ωB97X-D3(BJ) predicts that gaseous MoCp(OH)2⁻ (triplet, anion of: (cyclopentadienyl)dihydroxomolybdenum) has a shortest distance from the central molybdenum atom to a ligand carbon atom of 2.225 Å, a longest Mo–C distance from the central atom to a ligand of 2.334 Å, a shortest distance from the central molybdenum atom to a ligand oxygen atom of 1.991 Å, a longest Mo–O distance from the central atom to a ligand of 2.053 Å, a Cp(centroid)–Mo–O of 138 degrees and a θ_O-Mo-O of 84 degrees.
PBE0-D3(BJ) predicts that gaseous [MoEt5]2 (remark: a ground state's spin is unsure) has a d_min(Mo-C), central atom to ligand of 2.117 Å, a longest Mo–C coordination distance at the Mo center of 2.143 Å, an intrinsic atomic orbital charge on the central Mo of 1.12 e, a net atomic charge of the central molybdenum atom by Bader partitioning of 1.63 e and an internuclear distance between the central atoms of 5.056 Å.
ωB97X-D3(BJ) predicts that gaseous MoMe5 (name: pentamethylmolybdenum) has a shortest distance from the central molybdenum atom to a ligand carbon atom of 2.072 Å, a longest Mo–C distance from the central atom to a ligand of 2.114 Å, a narrowest C–Mo–C angle of 80 degrees and a largest angle subtended at Mo by two C atoms of 132 degrees.
PBE0-D3(BJ) gives gaseous Mo(CO)5(SMe2) a d_min(Mo-C), central atom to ligand of 1.981 Å, a longest Mo–C coordination distance at the Mo center of 2.047 Å, a coordination bond length Mo-S, central atom to ligand of 2.556 Å, an intrinsic atomic orbital charge on the central Mo of 0.17 e and a net atomic charge of the central molybdenum atom by Bader partitioning of 1.28 e.
ωB97X-D3(BJ) predicts that gaseous Mo(allyl)(CO)2⁺ (singlet, cation of: (allyl)dicarbonylmolybdenum) has a shortest distance from the central molybdenum atom to a ligand carbon atom of 1.959 Å, a longest Mo–C distance from the central atom to a ligand of 2.255 Å, a θ_C-Mo-C of 81 degrees and a C-Mo-allyl angle of 98 degrees.
ωB97X-D3(BJ) gives gaseous MoCpCl2 (name: dichloro(cyclopentadienyl)molybdenum) a shortest distance from the central molybdenum atom to a ligand carbon atom of 2.287 Å, a longest Mo–C distance from the central atom to a ligand of 2.322 Å, a Mo(center)–Cl(ligand) distance of 2.312 Å, a θ_Cl-Mo-Cl of 98 degrees and a ∠Cl–Mo–Cp of 131 degrees.
ωB97X-D3(BJ) predicts that gaseous Mo(MeCp)(CO)(NO) (name: carbonyl(methylcyclopentadienyl)(nitrosyl)molybdenum) has a shortest distance from the central molybdenum atom to a ligand carbon atom of 1.972 Å, a longest Mo–C distance from the central atom to a ligand of 2.387 Å, a Mo–N separation of 1.773 Å, a C-Mo-MeCp angle of 120 degrees, a C-Mo-N bond angle of 92 degrees and a MeCp-Mo-N angle of 123 degrees.
ωB97X-D3(BJ) predicts that gaseous MoCpMe(CO) (name: carbonyl(cyclopentadienyl)(methyl)molybdenum) (remark: a ground state's spin is unsure) has a shortest distance from the central molybdenum atom to a ligand carbon atom of 1.982 Å, a longest Mo–C distance from the central atom to a ligand of 2.360 Å, a θ_C-Mo-C of 105 degrees, a min ∠(C–Mo–Cp) of 114 degrees and a widest C-Mo-Cp bond angle of 139 degrees.
ωB97X-D3(BJ) predicts that gaseous MoCp (name: (cyclopentadienyl)molybdenum) has a shortest distance from the central molybdenum atom to a ligand carbon atom of 2.333 Å and a longest Mo–C distance from the central atom to a ligand of 2.586 Å.
ωB97X-D3(BJ) predicts that gaseous Mo(CO)4(SMe2)⁻ (doublet, anion of: tetracarbonyl(dimethyl sulfide)molybdenum) has a shortest distance from the central molybdenum atom to a ligand carbon atom of 1.919 Å, a longest Mo–C distance from the central atom to a ligand of 2.022 Å, a Mo–S separation of 2.509 Å, a narrowest C–Mo–C angle of 90 degrees, a largest angle subtended at Mo by two C atoms of 166 degrees and a narrowest C–Mo–S angle of 89 degrees.
ωB97X-D3(BJ) predicts that gaseous Mo(MeCp)2⁻ (doublet, anion of: bis(methylcyclopentadienyl)molybdenum) has a shortest distance from the central molybdenum atom to a ligand carbon atom of 2.242 Å, a longest Mo–C distance from the central atom to a ligand of 2.252 Å and a MeCp-Mo-MeCp angle of 179 degrees.
ωB97X-D3(BJ) predicts that gaseous MoEtCl⁻ (sextet, rearranged, anion of: chloro(ethyl)molybdenum) has a d_min(Mo–C) of 2.251 Å and a Mo–Cl separation of 2.490 Å.
ωB97X-D3(BJ) predicts that gaseous MoCpH (name: (cyclopentadienyl)hydridomolybdenum) (remark: a ground state's spin is unsure) has a shortest distance from the central molybdenum atom to a ligand carbon atom of 2.124 Å, a longest Mo–C distance from the central atom to a ligand of 2.323 Å, a Mo(center)–H(ligand) distance of 1.815 Å and a Cp(centroid)–Mo–H of 159 degrees.
ωB97X-D3(BJ) predicts that gaseous MoCp2(OH)2 (name: bis(cyclopentadienyl)dihydroxomolybdenum) has a shortest distance from the central molybdenum atom to a ligand carbon atom of 2.261 Å, a longest Mo–C distance from the central atom to a ligand of 2.385 Å, a shortest distance from the central molybdenum atom to a ligand oxygen atom of 1.992 Å, a longest Mo–O distance from the central atom to a ligand of 2.032 Å, a θ(Cp-Mo-Cp) of 138 degrees and a minimum cyclopentadienyl–molybdenum–oxygen angle of 106 degrees.
ωB97X-D3(BJ) gives gaseous Mo(CO)5(PMe3)⁻ (doublet, anion of: pentacarbonyl(trimethylphosphine)molybdenum) (remark: more diffuse functions might bind the anion more; the ion is at best metastable) a shortest distance from the central molybdenum atom to a ligand carbon atom of 1.984 Å, a longest Mo–C distance from the central atom to a ligand of 2.033 Å, a Mo–P separation of 2.570 Å, a narrowest C–Mo–C angle of 90 degrees, a largest angle subtended at Mo by two C atoms of 177 degrees and a narrowest C–Mo–P angle of 87 degrees.
ωB97X-D3(BJ) predicts that gaseous Mo(PhEt)(CO)3⁺ (doublet, cation of: tricarbonyl(ethylbenzene)molybdenum) has a shortest distance from the central molybdenum atom to a ligand carbon atom of 2.026 Å, a longest Mo–C distance from the central atom to a ligand of 2.407 Å, a narrowest C–Mo–C angle of 83 degrees, a largest angle subtended at Mo by two C atoms of 96 degrees, a smallest C-Mo-PhEt angle of 121 degrees and a largest C-Mo-PhEt angle of 129 degrees.